tetragonal GeTaV (No. 129); vdW-DF2; electronic DOS in a window of about ±0.2 eV centered on the Fermi energy 0.598 states/eV per atom
cubic BaFeO3 (No. 221); r²SCAN; electronic DOS in a window of about ±0.2 eV centered on the Fermi energy 0.131 states/eV per atom; spin polarization near EF 70.96 %; maximum spin magnetic moment on a single atom 3.455 μ_B
tetragonal In2TiZn (No. 123), in the ScZnIn2 lattice; HISS; electronic DOS in a window of about ±0.2 eV centered on the Fermi energy 0.275 states/eV per atom
Pt2Si (Fm-3m); r²SCAN+rVV10; electronic DOS in a window of about ±0.2 eV centered on the Fermi energy 0.540 states/eV per atom; avg. Fermi velocity vF 5.299 10⁵ m/s
cubic Al2CoRu (No. 225); HSE06; electronic DOS in a window of about ±0.2 eV centered on the Fermi energy 0.227 states/eV per atom; avg. Fermi velocity vF 9.746 10⁵ m/s
monoclinic BiCsN (No. 12); r²SCAN; electronic DOS in a window of about ±0.2 eV centered on the Fermi energy 0.552 states/eV per atom
rhombohedral BaCuMg2 (No. 160), in the BaMg2Au lattice; r²SCAN; electronic DOS in a window of about ±0.2 eV centered on the Fermi energy 0.657 states/eV per atom; avg. Fermi velocity vF 4.963 10⁵ m/s; ħω_p (directional average) 4.402 eV; ħω_p,ab 4.922 eV; ωp ∥ c 3.110 eV; orientationally averaged ρλ figure of merit 15.88 10⁻¹⁶ Ω m²
tetragonal As2HfSi2Zr (No. 99); LAK (remark: doubtful); electronic DOS in a window of about ±0.2 eV centered on the Fermi energy 0.300 states/eV per atom
hexagonal Pt3Ta4 (No. 191), in the Ta4Co3 lattice; TPSS (remark: doubtful); electronic DOS in a window of about ±0.2 eV centered on the Fermi energy 0.445 states/eV per atom
hexagonal Ru2Si (No. 189); PBEsol; electronic DOS in a window of about ±0.2 eV centered on the Fermi energy 0.761 states/eV per atom
LaAgNiZn (R3m); vdW-DF; electronic DOS in a window of about ±0.2 eV centered on the Fermi energy 0.643 states/eV per atom; avg. Fermi velocity vF 4.470 10⁵ m/s
La2Cr2O3Se2 (I4/mmm); r²SCAN+SOC (remark: not the ground state); electronic DOS in a window of about ±0.2 eV centered on the Fermi energy 0.271 states/eV per atom; maximum spin magnetic moment on a single atom 3.719 μ_B; largest orbital moment magnitude on any atom 0.019 μ_B
HfNbRu2N4 (P3m1); PBEsol; electronic DOS in a window of about ±0.2 eV centered on the Fermi energy 0.422 states/eV per atom; elastic stiffness constant C11 374.9 GPa; elastic stiffness constant C12 148.9 GPa; elastic stiffness constant C13 25.76 GPa; elastic stiffness constant C33 39.66 GPa; elastic stiffness constant C44 -3.85 GPa
rhombohedral CuS3Sn (No. 148), -1.5% [0001] uniaxial strain; rVV10; electronic DOS in a window of about ±0.2 eV centered on the Fermi energy 0.813 states/eV per atom; strain-induced change in total energy 0.452 meV per atom; σ (uniaxial, tension positive) -0.448 GPa
IrO2 (P42/mnm), +2.25% shear strain between [100] and [001]; HSE06; electronic DOS in a window of about ±0.2 eV centered on the Fermi energy 0.376 states/eV per atom; strain-induced change in total energy 2.108 meV per atom; shear stress component 2.867 GPa
T′-lanthanum copper oxide; r²SCAN+SOC; electronic DOS in a window of about ±0.2 eV centered on the Fermi energy 0.109 states/eV per atom
cubic Co2InTi (No. 225); LDA; electronic DOS in a window of about ±0.2 eV centered on the Fermi energy 0.717 states/eV per atom; avg. Fermi velocity vF 2.549 10⁵ m/s; spin polarization near EF 28.58 %; maximum spin magnetic moment on a single atom 0.487 μ_B
TiAlN2 (I41/amd); LDA; electronic DOS in a window of about ±0.2 eV centered on the Fermi energy 0.279 states/eV per atom
tetragonal AgHf2Pd3 (No. 99), +1% [001] uniaxial strain; PBEsol; electronic DOS in a window of about ±0.2 eV centered on the Fermi energy 0.372 states/eV per atom; strain-induced change in total energy 1.105 meV per atom; σ (uniaxial, tension positive) 1.928 GPa
Zr2RuZn (P4/mmm); AM05; electronic DOS in a window of about ±0.2 eV centered on the Fermi energy 0.482 states/eV per atom
CsCl-type CoSi (Pm-3m); LAK; electronic DOS in a window of about ±0.2 eV centered on the Fermi energy 0.112 states/eV per atom; spin polarization near EF 46.42 %; maximum spin magnetic moment on a single atom 1.015 μ_B
antiperovskite AlCTi3, +2.25% [110] uniaxial strain; HSEsol; electronic DOS in a window of about ±0.2 eV centered on the Fermi energy 0.435 states/eV per atom; strain-induced change in total energy 5.909 meV per atom; σ (uniaxial, tension positive) 5.928 GPa
Ti2GaN (R3m); PBEsol; electronic DOS in a window of about ±0.2 eV centered on the Fermi energy 0.463 states/eV per atom; avg. Fermi velocity vF 3.320 10⁵ m/s; G_VRH 116.8 GPa; E_VRH 285.0 GPa; ħω_p (directional average) 3.630 eV; ħω_p,ab 4.010 eV
rhombohedral Cu3Pt2 (No. 166); r²SCAN; electronic DOS in a window of about ±0.2 eV centered on the Fermi energy 0.356 states/eV per atom